Cu2CdO4 (space group I41/a) (+1.5% biaxial strain in the (001) plane) was studied in HSE06, where its length of lattice vector a equals 5.783 Å, its c-axis length equals 9.189 Å, its calculated density equals 6.559 g/cm3, its mean distance to the closest neighbouring atom equals 1.903 Å, its minimum distance from Cu to its nearest neighbors equals 1.826 Å and its d_max from Cu to its first coordination shell equals 1.827 Å.

Ga2PdLa (space group No. 63) was studied in GGA-PBEsol, where its cell volume per atom equals 20.7 Å3/atom.

Zn2TlNaP2 (space group No. 164) was studied in r²SCAN, where its cell volume per atom equals 21.9 Å3/atom.

Within PET-MAD-S 1.6 (machine-learned potential), ordered Ga0.2Al0.8N (space group No. 87) is found to have an elastic stiffness coefficient c44 of 275.2 GPa, a Poisson's ratio (Voigt–Reuss–Hill average) of 0.198, a longitudinal acoustic velocity (polycrystalline average) of 10.23 km s⁻¹, a polycrystalline shear wave velocity of 6.277 km s⁻¹ and a Debye characteristic temperature from elastic data of 1012 K.